RPBE//r2SCAN+rVV10 gives the removal of one surface atom as GeO(g) on Ge(111) surface with each top-layer Ge bonded to one Cl, after 1.6 O/nm² are adsorbed (1.25 nm^2 surface supercell) (remark: not checked against measurements; a rebuilt layer, which a real surface needn't reach; an upper bound) an energy of removal at the most favourable site found, using surface ligands where any are needed of 1.39 eV. r2SCAN with half a core hole predicts that an O atom (neighbours Ga at 1.80 Å (which has 4 O), Ga at 1.86 Å (4 O), Zn at 2.05 Å (5 O); 3.01 Å from the defect) at an O vacancy (charge 0; the missing O was bonded to 1 In and 2 Ga; nearest metals Ga at 1.8 Å, In at 1.8 Å, Ga at 2.8 Å, Ga at 3.3 Å and Zn at 3.3 Å) in amorphous phase of In-Ga-Zn-O with 1:3:2 cation stoichiometry (spectrum broadened by 1 eV, photon energies calibrated using the experimental ZnO peak) (remark: not checked against measurements; a learned potential made the glass) has a σ_peak (O K-edge absorption, 1st of 4 peaks) of 1.01 Mb, a σ_peak (O K-edge, 2nd of 4 peaks) of 0.74 Mb, an O K-edge absorption cross section at the 3rd of 4 peaks of 0.99 Mb and an O K-edge absorption cross section at the 4th of 4 peaks of 0.57 Mb. HSE06 ΔSCF on r2SCAN+rVV10 geometries gives a Zr atom (bonded to 4 Cl, and to 2 O of the surface) of intact adsorbed ZrCl4 on bare monoclinic HfO2(001) (coverage 0.95 per nm²) (remark: not checked against measurements; the surface is metastable, as it has a lower form; partly dissociated, with a bond stretched by over 18%; a bond of the surface opens; less sure for a transition metal in a compound) a Zr 3d5/2 chemical shift referenced to the zirconium atom bonded to 4 Cl in the free ZrCl4 molecule of -1.73 eV. DD-PBE0 on HSE06 geometries gives a pair made of magnesium at the aluminum position and carbon at the nitrogen position in AlN (charge +1, spin 1/2, about C1 symmetry, nucleus: Al with 3 N at 1.85 to 1.90 Å and 1 C at 2.25 Å, 2.25 Å from the atom with the most spin) (remark: this charge is never the stable one; the isotropic part lacks core polarization) a ²⁷Al isotropic hyperfine coupling constant of 27.1 MHz and an axial part b of the aluminum-27 hyperfine interaction (A∥ = A_iso + 2b) of 6.78 MHz. r2SCAN+rVV10 predicts that a single Y atom adsorbed on Pt(111) (remark: the program warned about an electronic state) has an adatom–Pt bond length (shortest) at the lowest-barrier diffusion transition state of 2.55 Å, a vertical distance above the clean surface's outermost atom at the saddle of the minimum-barrier hop of 2.06 Å, a q_Bader at the saddle point of the easiest hop of 1.69 e and a size of the adatom's Hirshfeld spin moment at the activated state of the easiest hop of 0.00 μ_B. PBEsol on r2SCAN geometries gives iron diffusion by exchange with a vacancy in VN in No. 187 (replacing vanadium, with a vanadium-site vacancy as its partner) a magnetic moment of Fe in the lowest-energy state of 1.86 μ_B. rev-vdW-DF2//r2SCAN+rVV10 gives the reaction N2H4 → NHNH2* + H* (dissociative adsorption) on clean (10-10) facet of wurtzite-phase ZnO (periodic surface cell, 1.34 nm²) (remark: not checked against measurements) a reactant adsorption energy (negative if bound) of -1.82 eV and an overall reaction energy, from the separated reactants to the product of -1.55 eV. rev-vdW-DF2//r2SCAN+rVV10 gives InMe3 adsorbed on GaN(10-10), with one F on each top Ga and one H on each top N (coverage 1.01 per nm², reacted: split into InC2H6F (with F from the surface, on F) and CH3 (on Ga), 1 In-C bond opened) (remark: not checked against measurements; other products may be lower) an energy change on reactive adsorption of the gas-phase molecule (negative if exothermic) of -1.68 eV. r2SCAN ΔSCF on r2SCAN+rVV10 geometries predicts that an N atom (bonded to 2 C and Sn, and to Si of the surface) of intact adsorbed Sn(NMe2)4 on F–Si(100)(2×1) with one Si–F bond per dimer atom (adsorbed at an areal density of 0.85/nm²) (remark: not checked against measurements; at best metastable, as a reacted form is lower) has a shift in N 1s binding energy from that of N bonded to 2 C and Sn in tetrakis(dimethylamido)tin(IV) vapour of 2.00 eV, a N 1s XPS binding energy shift due to initial-state effects, relative to N attached to 2 C and Sn in tetrakis(dimethylamino)tin (TDMASn) vapor of 3.82 eV and a screening part of the nitrogen 1s chemical shift, ref. N bound to 2 C and Sn in gaseous TDMASn of -1.82 eV. RPBE gives H diffusion along the coincidence interface of Ru(0001) with TiN(001) (commensurate 16:11 interface supercell, rotated 4.3°, TiN strained 3.1%/-0.2%) (remark: the same calculation in r2SCAN missed its lab check; an idealized interface) an Ea along [2-1-10], with any defect formation energy included of 0.42 eV, an Ea along [01-10], with any defect formation energy included of 0.42 eV, a change in diffusion activation energy from bulk to boundary (direction of lowest activation energy) of -0.08 eV and a ΔQ + E_seg for the direction of lowest activation energy, with ΔQ = Qgb − Q_bulk of -0.21 eV. RPBE gives Ag-for-Si substitution at the (011) twin boundary of MnP-structure NiSi (solute coverage of 1.51 nm⁻²) (remark: not checked against measurements; the solute's site lies off the boundary plane) a segregation energy relative to the equivalent site in bulk NiSi (negative if bound), most stable site of 0.07 eV. r2SCAN ΔSCF gives the metal atom (of those within 4 Å) whose 1s level changes most at an O vacancy (charge +2) in amorphous In-Zn oxide (In:Zn = 1:2) (remark: not checked against measurements; a learned potential made the glass; some sites aren't minima in HSE06; some sites include a lasting rearrangement of the glass) a 1-sigma scatter of the In 3d core-electron binding energy shift (ΔCEBE) across 9 sites where the atom concerned is indium of 0.20 eV. HISS gives O interstitial in amorphous In-Zn-O (In:Zn = 1:5) (site adopting a peroxide structure at charge 0, where one O sits 2.16 and 2.21 Å from two In and the other 1.97 and 2.00 Å from two Zn, electron chemical potential at the CBM, energies relative to ½O2) (remark: a learned potential made the glass; not checked against measurements, and a related check on crystals missed; a single hole may be bound too weakly; one site in one model; includes a lasting rearrangement of the glass; a lower form of another sort isn't counted) a ΔEf (charge -1) of -0.61 eV. TASK on r2SCAN geometries predicts that AlP (F-43m) with Cd on 3.12% of the Al sites (7.6×10²⁰ cm⁻³) (periodic array of neutral dopants, at the undoped r2SCAN lattice, no spin-orbit coupling) (remark: not checked against measurements) has a distance of EF below the VB edge of 0.103 eV and an E_CBM − EF of 2.481 eV. r2SCAN+rVV10 predicts that polar orthorhombic (Pca21) HfO2 with La on 3.12% of the cation sites, Y on 3.12% of the cation sites and compensating vacancies on 1.56% of the O sites (stress-free, one quasi-random Hf30LaYO63 cell, uniform polarization reversal with oxygen crossing the cation planes, through Pbcm) has a volume per cation at the transition state of 32.87 Å^3 and a calculated bandgap (at the transition state) of 3.94 eV. r2SCAN gives a Ga atom (bonded to 5 O; 3.36 Å from the defect) (the higher in shift of 2 such) at an O vacancy holding one H (charge -1; as H on metal; the missing O was bonded to 2 In and 2 Ga; nearest metals In at 1.8 Å, Ga at 2.0 Å, In at 2.1 Å, Ga at 2.5 Å and Ga at 3.7 Å) in amorphous oxide of In and Ga in the atomic ratio 1:2 (remark: not checked against measurements; a learned potential made the glass; metals trap two of the electrons, and in HSE06 such forms are almost never as stable as charge +1; without the cell's charged background, about 0.2 eV higher per unit of positive charge; with the core hole its sign may differ) an initial-state Ga 1s core-level binding energy shift relative to the Ga average in the defect-free film of -0.31 eV and an initial-state ΔBE(Ga 1s) vs. the same atom without the defect of 0.07 eV. r2SCAN gives a Ga atom (with a share of the trapped electrons; neighbours O at 1.87, 1.98 and 2.02 Å; nearest metal Ga at 2.55 Å; 1.49 Å from the defect) at an O vacancy (charge 0; the missing O was bonded to 3 Ga; nearest metals Ga at 1.5 Å, Ga at 1.7 Å, Ga at 2.9 Å, Ga at 3.0 Å and Zn at 3.5 Å) in amorphous oxide of Ga and Zn in the atomic ratio 5:1 (remark: not checked against measurements; a learned potential made the glass; with the core hole its sign may differ) an initial-state Ga 1s core-level binding energy shift relative to the Ga average in the defect-free film of 0.19 eV and an initial-state ΔBE(Ga 1s) vs. the same atom without the defect of -0.09 eV. r2SCAN predicts that Sb on Al's site in Ga7AlAs8 in F-43m (an ordered alloy) has a shortest Sb–As bond length, q = 0 of 2.69 Å and a Δr(Sb) from the lattice site, q = 0 of 0.50 Å. rev-vdW-DF2 gives the 1:2 reaction of gaseous Ti(C6H6)2 and SiH3CH3 yielding one formula unit of solid TiSi2 plus C6H6(g), 4 C2H2(g) and 5 H2(g) (remark: this method missed its lab check, putting depositions too far uphill) a ΔE_rxn (electronic) of 9.20 eV, a free energy of reaction, ΔGr, at 200 °C and a partial pressure of 1 bar for each gas of 3.91 eV, a free energy of reaction, ΔGr, at 300 °C and a partial pressure of 1 bar for each gas of 2.97 eV and a free energy of reaction, ΔGr, at 400 °C and a partial pressure of 1 bar for each gas of 2.02 eV. PBEsol on HSE06 geometries gives Al on C's site next to a vacancy of C in C in Fd-3m (charge -1, spin 1, about D3d symmetry, nucleus: Al with 6 C at 2.02 Å, part of the defect, 2.02 Å from the atom with the most spin) (remark: the isotropic part lacks core polarization) a ²⁷Al isotropic hyperfine coupling constant of -36.2 MHz and an axial part b of the aluminum-27 hyperfine interaction (A∥ = A_iso + 2b) of 1.03 MHz. r2SCAN gives an O atom (bonded to 2 In and 1 Ga; 2.77 Å from the defect) at an O vacancy (charge 0; the missing O was bonded to 3 In and 1 Zn; nearest metals In at 1.8 Å, In at 2.1 Å, Zn at 2.4 Å, In at 2.4 Å and Ga at 2.9 Å) in amorphous In-Ga-Zn oxide (In:Ga:Zn = 3:1:1) (remark: not checked against measurements; a learned potential made the glass; with the core hole its sign may differ) an initial-state O 1s core-level binding energy shift relative to the O average in the defect-free film of 0.46 eV and an initial-state ΔBE(O 1s) vs. the same atom without the defect of 0.49 eV. HSE06 predicts that an O vacancy near the HfO2/Ga-terminated GaAs(001) interface (0.4 Å into the amorphous HfO2 from interface 2, the lower cation-terminated (001) face of GaAs against HfO2, at a site bonded to 2 Ga + 1 Hf, Fermi level at the VBM of GaAs, against O2 molecules) (remark: one site in one model; not checked against measurements) has a ΔEf, charge state +1 of 4.19 eV, a ΔEf, charge state 0 of 3.97 eV, a ΔEf, charge state -1 of 5.75 eV and a ΔEf, charge state -2 of 7.36 eV. PBEsol predicts that Pca2₁ HfO2 with 6.25% Gd on cation sites, compensated by vacancies on 1.56% of O sites (epitaxially strained to the (111) plane of the polar phase at +2% biaxial strain, in its own lowest-energy orientation, single Hf30Gd2O63 SQS) (remark: not checked against measurements) has an energy relative to the polar o-phase (Pca2_1) film of 0.0 meV per formula unit. B2GP-PLYP-D3(BJ)//ωB97X-D3(BJ) gives gaseous SeCl(NHtBu) (name: (tert-butylamido)chloroselenium) (remark: not checked against measurements; the ion is at best metastable) an adiabatic ionization energy (AIE) of 8.06 eV.